Computed values

Al2Zr5N3 [R-3m] by r2SCAN -> bulk elastic modulus 166 GPa
CsLuCdTe3 [Cmcm] by HSE06 -> theoretical E_g 2.3 eV